- triclinic H₁₂CuSnN₂O₆ (P1̄): r²SCAN+D3(BJ) (remark: doubtful) conduction-band effective mass 3.58 m₀
- CsTlF3 (Fm-3m): PBEsol conduction-band effective mass 0.57 m₀